DFT results

Sn$_{3}$NiLa$_{4}$ (Pmm2) was studied in DFT-HSE06, where its calculated energy band gap equals 0.00 eV.
Within r²SCAN+rVV10, LiGaBr3 (P21/m) is found to have a ratio of bulk to shear moduli (K/G) of 1.66, a longitudinal wave velocity of 2.87 km s⁻¹, a sound velocity v$_{T}$ (shear mode) of 1.66 km s⁻¹, a mean sound speed of 1.84 km s⁻¹, a characteristic Debye temperature Θ of 184 K and a theoretical minimum κ$_{L}$ of 0.39 W/(m K).